DFT results

Crystal & Theory & Remark & Result \\
\hline
C2/m MnPS₃(001) contacted by Fm-3m Au(111) & r2SCAN+rVV10 with HSE06 band edges & this method failed a lab check: a barrier's change between two metals on one substrate & ΦBn 0.581 eV; ΦBp 2.41 eV \\
Ima2 Ba₂In₂O₅(100) contacted by Im-3m Na(100) & r2SCAN+rVV10 with HSE06 band edges & this method failed a lab check: a barrier's change between two metals on one substrate & ΦBn 0.293 eV; ΦBp 1.89 eV \\
Cd(0001) contact to single-layer GaTe & r2SCAN+rVV10 with HSE06 band edges & this method failed a lab check: a barrier's change between two contacts, against spectra & ΦBn 0.329 eV; ΦBp 1.79 eV \\
Ag(100) contact to single-layer α-In₂Se₃ (octahedral In down) & r2SCAN+rVV10 with HSE06 band edges & this method failed a lab check: a barrier's change between two contacts, against spectra & ΦBn -0.531 eV; ΦBp 2.07 eV \\
film of Sn(100) on LaAlO₃(10−14) (rhombohedral perovskite structure) & r2SCAN+rVV10 with HSE06 band edges & - & ΦBn 1.48 eV \\
Fddd TiSi2(010) on P212121 BeO2H2(001), fit 3 & r2SCAN+rVV10 with HSE06 band edges & this method failed a lab check: a barrier's change between two metals on one substrate & ΦBn 2.24 eV; ΦBp 5.36 eV \\
R-3m Ba₃Nb₂O₈(0001) contacted by Pm-3m YPd₃(111) & r2SCAN+rVV10 with HSE06 band edges & this method failed a lab check: a barrier's change between two metals on one substrate & ΦBn 1.09 eV; ΦBp 5.10 eV \\
P-3m1 La₂O₃(0001) contacted by P6₃/mmc V₂AlC(0001) & r2SCAN+rVV10 with HSE06 band edges & this method failed a lab check: a barrier's change between two metals on one substrate & ΦBn 0.810 eV; ΦBp 4.46 eV \\
P2/c Lu₂WO₆(101) contacted by R-3m Ti₅Al₂C₃(0001) & r2SCAN+rVV10 with HSE06 band edges & this method failed a lab check: a barrier's change between two metals on one substrate & ΦBn 0.398 eV; ΦBp 4.34 eV \\
Fm-3m Ag(100) on C2/m Sc2Si2O7(110), fit 3 & r2SCAN+rVV10 with HSE06 band edges & this method failed a lab check: a barrier's change between two metals on one substrate & ΦBn 1.72 eV; ΦBp 4.66 eV \\
Pnna BiTaO₄(010) contacted by Pnnm CrB₄(100) & r2SCAN+rVV10 with HSE06 band edges & this method failed a lab check: a barrier's change between two metals on one substrate & ΦBn 1.32 eV; ΦBp 2.89 eV \\
P-4m2 InGaP₂(100) [zincblende (110)] contacted by Pm-3m YMg(100) & r2SCAN+rVV10 with HSE06 band edges & this method failed a lab check: a barrier's change between two metals on one substrate & ΦBn 0.879 eV; ΦBp 0.901 eV \\